* Ge on Hf's site near the interface of amorphous HfO2 on amorphous InGaZn4O7, 1.1 Å into the amorphous HfO2 from interface 1, at a site bonded to 5 O: r2SCAN meta-GGA (remark: one site in one model; shallow levels aren't counted; includes a wider rearrangement of the stack) stable charge with the Fermi level at the VBM of amorphous InGaZn4O7 2 e, stable charge with the Fermi level at the CBM of amorphous InGaZn4O7 0.00 e